Simulation summary

Formula & Symmetry & Functional & Result \\
\hline
Ca2Cs3Cl6 & I4/mmm & r²SCAN+rVV10 & volume 34.8 Å³ per atom \\
Co7Ge3 & C2/m & r²SCAN + spin-orbit coupling & magnetic anisotropy constant 0.12 MJ/m³; magnetic anisotropy energy 0.012 meV per magnetic atom; magnetic anisotropy field 0.30 T; magnetic hardness parameter 0.39; bound on the energy product 170 kJ/m³ \\